DFT results

Compound & Space group & Case & Theory & Remark & Result & experimental value \\
\hline
HfTi3N2 & Pmn21 & +1.2% biaxial strain in the (001) plane & DFT (PBEsol) & - & density of states within about 0.4 eV of the Fermi energy 0.520 states/eV per atom; strain-induced change in total energy 3.832 meV per atom; ⟨σ_∥⟩ (tension positive) 4.074 GPa & - \\
cubic strontium stannate & #221 & - & AM05 & - & m_h* (harmonic average over directions) 0.987 m_e & - \\
wurtzite HgS & P63mc & -3.6% uniaxial strain along [11-20] & DFT-LDA & - & calculated band-gap energy 0.00 eV & unstrained HgS (hexagonal, P3121): band gap = 2.0 eV (300 K) \\
TlNaH2O2 & #6 & - & MACE-MPA-0 (machine-learned potential) & doubtful: it relaxed to a cell whose proportions differ from the given one's by over 8% & E_f -1.18 eV atom⁻¹ & - \\
delafossite PdCoO2 & #166 & - & DFT (PBEsol) & - & atomic volume 10.1 A^3/atom & - \\
LaLuO3 & P3m1 & - & SCAN & - & calculated band-gap energy 4.51 eV & LaLuO3 (perovskite, Pnma): optical gap = 5.6 eV \\
lutetium tantalum niobium oxide Lu2TaNbO8 & #3 & - & DFT (PBEsol) & - & atomic volume 11.7 A^3/atom & - \\
ordered Si0.5Ge0.5 & #44 & - & HSEsol & - & calculated lowest direct bandgap 1.697 eV & - \\